Calculated properties

## CdBe₃S₃Se (R3m, no. 160)
DFT-r2SCAN results
bulk modulus B_0: 78 GPa

## lanthanum scandate (LaScO₃) (P3m1, no. 156)
SevenNet-0 (machine-learned potential) results
elastic stiffness constant C11: 148.1 GPa
elastic stiffness constant C12: 146.8 GPa
elastic stiffness constant C13: 52.16 GPa
elastic stiffness constant C33: 96.02 GPa
elastic stiffness constant C44: 42.14 GPa